tetragonal Ta₂Si (I4/mcm), unsupported (100) film with a thickness of 0.72 nm, made, 7 atomic layers, both faces Si-terminated, 300 K, current along [001] by PBEsol + non-self-consistent spin-orbit coupling on rescaled r2SCAN geometries (remark: not checked against measurements) -> ballistic conductance normalised to width 5.98 G₀/nm, G_ballistic/A 0.647 ×10¹⁵ S/m², ballistic conductance per unit area relative to bulk 2.00, conductivity relative to bulk at the same constant relaxation time 2.10
cubic Ni (Fm-3m), unsupported (111) film with a thickness of 2.2 nm, made, 11 atomic layers, 300 K, current along [10-1] by DFT-PBEsol (remark: not checked against measurements) -> ballistic conductance normalised to width 46.0 G₀/nm, G_ballistic/A 1.62 ×10¹⁵ S/m², ballistic conductance per unit area relative to bulk 0.851, conductivity relative to bulk at the same constant relaxation time 0.802, majority-spin ballistic conductance fraction G_maj/(G_maj + G_min) 32 %
cubic Pt (Fm-3m), unsupported (111) film with a thickness of 0.68 nm, made, 3 atomic layers, with 7.5 O atoms/nm² adsorbed in an ordered layer on the top face, 300 K, current along [1-21] by PBEsol + non-self-consistent spin-orbit coupling (remark: not checked against measurements) -> ballistic electrical conductance per unit width with a rigid -0.2 eV shift of the Fermi level 9.18 G₀/nm, ballistic electrical conductance per unit width with a rigid -0.1 eV shift of the Fermi level 8.61 G₀/nm, ballistic electrical conductance per unit width with a rigid +0.1 eV shift of the Fermi level 9.44 G₀/nm, ballistic electrical conductance per unit width with a rigid +0.2 eV shift of the Fermi level 8.86 G₀/nm
orthorhombic AlCu₃ (Pmmn), unsupported (100) film with a thickness of 0.42 nm, made, with the a axis shorter than b, 2 atomic layers, 300 K, current along [010] by DFT (r2SCAN) (remark: not checked against measurements) -> ballistic conductance normalised to width 6.34 G₀/nm, G_ballistic/A 1.17 ×10¹⁵ S/m², ballistic conductance per unit area relative to bulk 1.25, conductivity relative to bulk at the same constant relaxation time 1.15
cubic Al₂Au (Fm-3m), unsupported (100) film with a thickness of 1.1 nm, made, 7 atomic layers, both faces Al-terminated, 300 K, current along [001] by DFT (r2SCAN) (remark: not checked against measurements) -> ballistic electrical conductance per unit width with a rigid -0.2 eV shift of the Fermi level 10.6 G₀/nm, ballistic electrical conductance per unit width with a rigid -0.1 eV shift of the Fermi level 10.8 G₀/nm, ballistic electrical conductance per unit width with a rigid +0.1 eV shift of the Fermi level 10.5 G₀/nm, ballistic electrical conductance per unit width with a rigid +0.2 eV shift of the Fermi level 10.3 G₀/nm
tetragonal TaAs (I4₁md), unsupported (001) film with a thickness of 4.1 nm, made, 28 atomic layers, unlike faces with the top one Ta-terminated, 300 K, current along the more conductive in-plane <100> axis by PBEsol on rescaled r2SCAN geometries (remark: not checked against measurements; the relaxation wasn't fully converged) -> ballistic electrical conductance per unit width with a rigid -0.2 eV shift of the Fermi level 15.5 G₀/nm, ballistic electrical conductance per unit width with a rigid -0.1 eV shift of the Fermi level 14.0 G₀/nm, ballistic electrical conductance per unit width with a rigid +0.1 eV shift of the Fermi level 7.41 G₀/nm, ballistic electrical conductance per unit width with a rigid +0.2 eV shift of the Fermi level 7.34 G₀/nm
cubic ZrN (Fm-3m), unsupported (110) film with a thickness of 1.13 nm, made, 7 atomic layers, 300 K, current along [1-10] by PBEsol on rescaled r2SCAN geometries (remark: not checked against measurements) -> ballistic conductance normalised to width 11.7 G₀/nm, G_ballistic/A 0.804 ×10¹⁵ S/m², ballistic conductance per unit area relative to bulk 0.702, conductivity relative to bulk at the same constant relaxation time 0.408, majority-spin ballistic conductance fraction G_maj/(G_maj + G_min) 54 %
Pd2Al3 (P-3m1), free-standing 3.1 nm thick (0001) film, 30 atomic layers, both faces Al-terminated and cut 1.02 Å above the next Pd layer, 300 K, current along [1-100] by DFT (r2SCAN) (remark: not checked against measurements) -> ballistic conductance normalised to width 21.0 G₀/nm, G_ballistic/A 0.525 ×10¹⁵ S/m², ballistic conductance per unit area relative to bulk 0.958, conductivity relative to bulk at the same constant relaxation time 0.906
cubic OsSi (Pm-3m), unsupported (110) film with a thickness of 0.83 nm, made, 4 atomic layers, 300 K, current along [1-10] by DFT (r2SCAN) (remark: not checked against measurements) -> ballistic electrical conductance per unit width with a rigid -0.2 eV shift of the Fermi level 6.71 G₀/nm, ballistic electrical conductance per unit width with a rigid -0.1 eV shift of the Fermi level 6.71 G₀/nm, ballistic electrical conductance per unit width with a rigid +0.1 eV shift of the Fermi level 5.77 G₀/nm, ballistic electrical conductance per unit width with a rigid +0.2 eV shift of the Fermi level 5.26 G₀/nm
cubic Co (Fm-3m), unsupported (110) film with a thickness of 1.1 nm, made, 9 atomic layers, 300 K, current along [001] by r2SCAN on rescaled PBEsol geometries (remark: not checked against measurements; a lower magnetic state may have been missed) -> ballistic electrical conductance per unit width with a rigid -0.2 eV shift of the Fermi level 14.9 G₀/nm, ballistic electrical conductance per unit width with a rigid -0.1 eV shift of the Fermi level 15.8 G₀/nm, ballistic electrical conductance per unit width with a rigid +0.1 eV shift of the Fermi level 17.1 G₀/nm, ballistic electrical conductance per unit width with a rigid +0.2 eV shift of the Fermi level 17.4 G₀/nm
orthorhombic HfSi₂ (Cmcm), unsupported (010) film with a thickness of 0.97 nm, made, 6 atomic layers, both faces Si-terminated and cut 2.10 Å above the next Hf layer, 300 K, current along [100] by PBEsol on rescaled r2SCAN geometries (remark: not checked against measurements) -> ballistic conductance normalised to width 10.8 G₀/nm, G_ballistic/A 0.869 ×10¹⁵ S/m², ballistic conductance per unit area relative to bulk 2.32, conductivity relative to bulk at the same constant relaxation time 1.63
MoP (P-6m2), free-standing 1.13 nm thick (11-20) film, 7 atomic layers, with 5.6 F atoms/nm² adsorbed in an ordered layer on the top face, 300 K, current along [0001] by PBEsol on rescaled r2SCAN geometries (remark: not checked against measurements; functionals differ widely on its moments) -> ballistic electrical conductance per unit width with a rigid -0.2 eV shift of the Fermi level 9.00 G₀/nm, ballistic electrical conductance per unit width with a rigid -0.1 eV shift of the Fermi level 7.74 G₀/nm, ballistic electrical conductance per unit width with a rigid +0.1 eV shift of the Fermi level 8.82 G₀/nm, ballistic electrical conductance per unit width with a rigid +0.2 eV shift of the Fermi level 6.96 G₀/nm
CoSi (P213), free-standing 0.76 nm thick (111) film, 12 atomic layers, unlike faces with the top one Co-terminated and cut 0.71 Å above the next Si layer, with 3 O atoms/nm² adsorbed in an ordered layer on the top face, 300 K, current along [10-1] by PBEsol on rescaled r2SCAN geometries (remark: not checked against measurements; functionals differ widely on its moments; another spin state competes) -> ballistic conductance normalised to width 2.58 G₀/nm, G_ballistic/A 0.263 ×10¹⁵ S/m², ballistic conductance per unit area relative to bulk 3.46, conductivity relative to bulk at the same constant relaxation time 2.12, majority-spin ballistic conductance fraction G_maj/(G_maj + G_min) 45 %, ballistic conductance normalised by that of the bare film for the same transport direction 0.936
hexagonal Ti (P6₃/mmc), unsupported (0001) film with a thickness of 3.94 nm, made, 17 atomic layers, 300 K, current along [11-20] by DFT (r2SCAN) (remark: not checked against measurements; magnetic here, unlike the bulk, perhaps spuriously; functionals differ widely on its moments) -> ballistic conductance normalised to width 29.6 G₀/nm, G_ballistic/A 0.582 ×10¹⁵ S/m², ballistic conductance per unit area relative to bulk 0.951, conductivity relative to bulk at the same constant relaxation time 0.889, majority-spin ballistic conductance fraction G_maj/(G_maj + G_min) 53 %
hexagonal Os (P6₃/mmc), unsupported (0001) film with a thickness of 1.08 nm, made, 5 atomic layers, with 7.7 H atoms/nm² adsorbed in an ordered layer on the top face, 300 K, current along [1-100] by RPBE on rescaled r2SCAN geometries (remark: not checked against measurements) -> ballistic electrical conductance per unit width with a rigid -0.2 eV shift of the Fermi level 17.5 G₀/nm, ballistic electrical conductance per unit width with a rigid -0.1 eV shift of the Fermi level 18.4 G₀/nm, ballistic electrical conductance per unit width with a rigid +0.1 eV shift of the Fermi level 18.7 G₀/nm, ballistic electrical conductance per unit width with a rigid +0.2 eV shift of the Fermi level 19.2 G₀/nm
cubic ScAl₃ (Pm-3m), unsupported (110) film with a thickness of 1.3 nm, made, 9 atomic layers, both faces Al-terminated, with 4.2 H atoms/nm² adsorbed in an ordered layer on the top face, 300 K, current along [001] by DFT (r2SCAN) (remark: not checked against measurements) -> ballistic electrical conductance per unit width with a rigid -0.2 eV shift of the Fermi level 9.59 G₀/nm, ballistic electrical conductance per unit width with a rigid -0.1 eV shift of the Fermi level 10.1 G₀/nm, ballistic electrical conductance per unit width with a rigid +0.1 eV shift of the Fermi level 8.91 G₀/nm, ballistic electrical conductance per unit width with a rigid +0.2 eV shift of the Fermi level 8.44 G₀/nm
Re (P63/mmc), free-standing 2.23 nm thick (0001) film, 10 atomic layers, 300 K, current along [11-20] by RPBE on rescaled r2SCAN geometries (remark: not checked against measurements) -> ballistic electrical conductance per unit width with a rigid -0.2 eV shift of the Fermi level 38.1 G₀/nm, ballistic electrical conductance per unit width with a rigid -0.1 eV shift of the Fermi level 33.6 G₀/nm, ballistic electrical conductance per unit width with a rigid +0.1 eV shift of the Fermi level 28.4 G₀/nm, ballistic electrical conductance per unit width with a rigid +0.2 eV shift of the Fermi level 27.4 G₀/nm
hexagonal Ru (P6₃/mmc), unsupported (0001) film with a thickness of 2.99 nm, made, 14 atomic layers, with 7.9 H atoms/nm² adsorbed in an ordered layer on the top face, 300 K, current along [1-100] by RPBE on rescaled r2SCAN geometries (remark: not checked against measurements) -> ballistic conductance normalised to width 53.9 G₀/nm, G_ballistic/A 1.38 ×10¹⁵ S/m², ballistic conductance per unit area relative to bulk 1.00, conductivity relative to bulk at the same constant relaxation time 0.831, ballistic conductance normalised by that of the bare film for the same transport direction 0.956
cubic AlOs (Pm-3m), unsupported (111) film with a thickness of 3.03 nm, made, 35 atomic layers, both faces Al-terminated, 300 K, current along [10-1] by DFT (r2SCAN) (remark: not checked against measurements) -> ballistic electrical conductance per unit width with a rigid -0.2 eV shift of the Fermi level 36.4 G₀/nm, ballistic electrical conductance per unit width with a rigid -0.1 eV shift of the Fermi level 37.4 G₀/nm, ballistic electrical conductance per unit width with a rigid +0.1 eV shift of the Fermi level 31.8 G₀/nm, ballistic electrical conductance per unit width with a rigid +0.2 eV shift of the Fermi level 30.4 G₀/nm
hexagonal NbSi₂ (P6₂22), unsupported (0001) film with a thickness of 1.1 nm, made, 5 atomic layers, 300 K, current along [11-20] by PBEsol on rescaled r2SCAN geometries (remark: not checked against measurements) -> ballistic conductance normalised to width 8.18 G₀/nm, G_ballistic/A 0.579 ×10¹⁵ S/m², ballistic conductance per unit area relative to bulk 1.61, conductivity relative to bulk at the same constant relaxation time 1.10
orthorhombic ZrSi₂ (Cmcm), unsupported (001) film with a thickness of 1.1 nm, made, 6 atomic layers, 300 K, current along [100] by DFT (r2SCAN) (remark: not checked against measurements) -> ballistic conductance normalised to width 4.74 G₀/nm, G_ballistic/A 0.334 ×10¹⁵ S/m², ballistic conductance per unit area relative to bulk 1.01, conductivity relative to bulk at the same constant relaxation time 0.847
tetragonal AlTi (P4/mmm), unsupported (111) film with a thickness of 1.16 nm, made, indices of the four-atom cell, 5 atomic layers, 300 K, current along [1-10] by RPBE on rescaled r2SCAN geometries (remark: not checked against measurements) -> ballistic electrical conductance per unit width with a rigid -0.2 eV shift of the Fermi level 8.44 G₀/nm, ballistic electrical conductance per unit width with a rigid -0.1 eV shift of the Fermi level 8.21 G₀/nm, ballistic electrical conductance per unit width with a rigid +0.1 eV shift of the Fermi level 7.29 G₀/nm, ballistic electrical conductance per unit width with a rigid +0.2 eV shift of the Fermi level 7.33 G₀/nm
TiSi2 (Fddd), free-standing 2.98 nm thick (001) film, with a the shortest axis and c the longest, 14 atomic layers, with 5.1 F atoms/nm² adsorbed in an ordered layer on the top face, 300 K, current along [100] by PBEsol on rescaled r2SCAN geometries (remark: not checked against measurements) -> ballistic electrical conductance per unit width with a rigid -0.2 eV shift of the Fermi level 23.8 G₀/nm, ballistic electrical conductance per unit width with a rigid -0.1 eV shift of the Fermi level 22.5 G₀/nm, ballistic electrical conductance per unit width with a rigid +0.1 eV shift of the Fermi level 18.9 G₀/nm, ballistic electrical conductance per unit width with a rigid +0.2 eV shift of the Fermi level 18.6 G₀/nm
tetragonal Pt₂Si (I4/mmm), unsupported (101) film with a thickness of 1.32 nm, made, 12 atomic layers, both faces Pt-terminated and cut 0.82 Å above the next Si layer, 300 K, current along [1-1-1] by PBEsol + non-self-consistent spin-orbit coupling on rescaled r2SCAN geometries (remark: not checked against measurements) -> ballistic conductance normalised to width 6.87 G₀/nm, G_ballistic/A 0.406 ×10¹⁵ S/m², ballistic conductance per unit area relative to bulk 0.536, conductivity relative to bulk at the same constant relaxation time 0.397
hexagonal TaSi₂ (P6₂22), unsupported (10-10) film with a thickness of 1.61 nm, made, 23 atomic layers, both faces Si-terminated and cut 0.66 Å above the next Si layer, 300 K, current along [1-210] by PBEsol + non-self-consistent spin-orbit coupling on rescaled r2SCAN geometries (remark: not checked against measurements) -> ballistic conductance normalised to width 4.55 G₀/nm, G_ballistic/A 0.220 ×10¹⁵ S/m², ballistic conductance per unit area relative to bulk 0.590, conductivity relative to bulk at the same constant relaxation time 0.327
tetragonal Al₃Ru₂ (I4/mmm), unsupported (110) film with a thickness of 0.22 nm, made, 1 atomic layer, 300 K, current along [1-1-1] by DFT (r2SCAN) (remark: not checked against measurements; magnetic here, unlike the bulk, perhaps spuriously) -> ballistic electrical conductance per unit width with a rigid -0.2 eV shift of the Fermi level 2.64 G₀/nm, ballistic electrical conductance per unit width with a rigid -0.1 eV shift of the Fermi level 2.67 G₀/nm, ballistic electrical conductance per unit width with a rigid +0.1 eV shift of the Fermi level 2.42 G₀/nm, ballistic electrical conductance per unit width with a rigid +0.2 eV shift of the Fermi level 2.34 G₀/nm
W (Im-3m), free-standing 1.12 nm thick (110) film, 5 atomic layers, with 7 N atoms/nm² adsorbed in an ordered layer on the top face, 300 K, current along [1-1-1] by PBEsol on rescaled r2SCAN geometries (remark: not checked against measurements) -> ballistic conductance normalised to width 12.4 G₀/nm, G_ballistic/A 0.862 ×10¹⁵ S/m², ballistic conductance per unit area relative to bulk 0.904, conductivity relative to bulk at the same constant relaxation time 0.618, ballistic conductance normalised by that of the bare film for the same transport direction 0.703
PtAl2 (Fm-3m), free-standing 2.29 nm thick (110) film, 11 atomic layers, 300 K, current along [1-10] by PBEsol + non-self-consistent spin-orbit coupling on rescaled r2SCAN geometries (remark: not checked against measurements) -> ballistic conductance normalised to width 18.8 G₀/nm, G_ballistic/A 0.636 ×10¹⁵ S/m², ballistic conductance per unit area relative to bulk 0.743, conductivity relative to bulk at the same constant relaxation time 0.534
Al3Ir (P63/mmc), free-standing 1.49 nm thick (11-20) film, 7 atomic layers, 300 K, current along [0001] by PBEsol + non-self-consistent spin-orbit coupling on rescaled r2SCAN geometries (remark: not checked against measurements) -> ballistic electrical conductance per unit width with a rigid -0.2 eV shift of the Fermi level 3.76 G₀/nm, ballistic electrical conductance per unit width with a rigid -0.1 eV shift of the Fermi level 3.82 G₀/nm, ballistic electrical conductance per unit width with a rigid +0.1 eV shift of the Fermi level 3.69 G₀/nm, ballistic electrical conductance per unit width with a rigid +0.2 eV shift of the Fermi level 4.33 G₀/nm